Task: estimate the r2SCAN meta-GGA result for Cu2Mg4Ca3 (space group C2/m).
Answer: bulk resistivity times mean free path along the axis where the product is largest 18.6 ×10⁻¹⁶ Ω m²

Task: estimate the r2SCAN meta-GGA result for Sc2Ir6P (space group Fm-3m).
Answer: ΔHf -0.75 eV per atom